Simulation summary

Crystal; Symmetry; Case; Functional; Result; measured
rock-salt InSe; Fm-3m; +0.75% biaxial strain in the (001) plane; r2SCAN meta-GGA; "mass density 6.339 g cm⁻³; longest Se bond length in the first coordination shell 2.953 Å"; unstrained InSe (phase not stated): density = 5.55 g/cm³
ordered GaTa0.5Nb0.5O4; No. 65; -; SevenNet-l3i5 (machine-learned potential); ΔHf -2.29 eV/atom; -
Rh2Ni3La; No. 65; -; r2SCAN meta-GGA; "electronic DOS in a window of about ±0.2 eV centered on the Fermi energy 0.981 states/eV per atom; direction-averaged Drude plasma frequency 4.292 eV; directionally averaged resistivity–mean free path product 9.396 10⁻¹⁶ Ω m²"; -
InZn3La; No. 107; -; r2SCAN meta-GGA; "elastic stiffness constant C33 96.91 GPa; elastic stiffness constant C44 31.14 GPa; Poisson's ratio (Voigt–Reuss–Hill average) 0.300; speed of sound (longitudinal, polycrystalline) 4.029 km/s; aggregate shear-wave velocity VS 2.153 km/s; ΘD (elastic) 258.7 K"; -
InZn2Sn; Fm-3m; -; DFT-LDA; electronic DOS in a window of about ±0.2 eV centered on the Fermi energy 0.415 states/eV per atom; -
B19 PtV; -; -; GGA-PBEsol; "electronic DOS in a window of about ±0.2 eV centered on the Fermi energy 0.961 states/eV per atom; avg. Fermi velocity vF 3.193 10⁵ m/s"; -
SrRh2B2N; I4/mmm; at 10 GPa; GGA-PBEsol; electronic DOS in a window of about ±0.2 eV centered on the Fermi energy 0.248 states/eV per atom; -
Cu2SrSiAs; No. 107; -; PET-OMAD-S (machine-learned potential); "G_VRH 49.66 GPa; E_VRH 124.1 GPa; elastic stiffness constant C11 157.4 GPa; elastic stiffness constant C12 30.22 GPa; elastic stiffness constant C13 55.88 GPa; elastic stiffness constant C33 143.0 GPa"; -
Cu2Ru; No. 164; -; r2SCAN meta-GGA; room-temperature resistivity 13.9 μΩ·cm; -
beta-Ag2CdI4; No. 121; -; GGA-PBEsol; atomic volume 36.1 A^3/atom; -
ZnCd2BeS4; No. 160; -2.4% strain applied along the [11-20] axis; HSE06 hybrid DFT; calculated lowest direct bandgap 2.486 eV; -
Cs3RbTe2; P-4m2; +1.5% biaxial strain in the (001) plane; r²SCAN+D3(BJ); "wavenumber of the lowest-lying optical phonon at the Brillouin zone centre (negative if imaginary) 37.14 cm⁻¹; ε∞ (isotropic average) 3.286; mean long-wavelength refractive index 1.813; birefringence (ne − no) -0.006"; -